Simulation summary

The etch step (*CH2)(*O)2SiF + H2O(g) → (*O)2SiF(OH) + *CH3 (H2O breaking the Si-C back bond; CH2 in place of one of the site's O neighbours) on OH-terminated α-cristobalite SiO$_{2}$(101) (4.9 single silanols/nm²) (1.63 nm² supercell) was studied in r2SCAN+rVV10, where its Si-O distance at the transition state (a bond that the reaction forms) equals 1.78 Å, its C-H distance at the transition state (a bond that the reaction forms) equals 1.34 Å, its O-H distance at the transition state (a bond that the reaction breaks) equals 1.23 Å, its Si-C distance at the transition state (a bond that the reaction breaks) equals 2.16 Å and its lower bound on the transition state's imaginary frequency equals 1178 cm-1.